Simulation summary

Rh grown on Rh(111) by thermal MeCpRh(CHD)/O3/H2 ALD, doses: 10 Pa for 2 s then 100 Pa for 10 s then 100 Pa for 10 s, with 5 s purges, chd: 1,3-cyclohexadiene; a mean-field microkinetic model on RPBE//rev-vdW-DF2 (worse than guessing on published processes) (remark: this model missed its lab check; the model has no sink for the precursor's carbon, so any that stays limits growth; no growth of Rh; that may be false, as this functional puts deposition too far uphill); net Rh loading per cycle at T = 100 °C: 0.00 atoms/nm²; net Rh loading per cycle at T = 200 °C: 0.00 atoms/nm²; net Rh loading per cycle at T = 300 °C: 0.00 atoms/nm²; net Rh loading per cycle at T = 400 °C: -0.13 atoms/nm²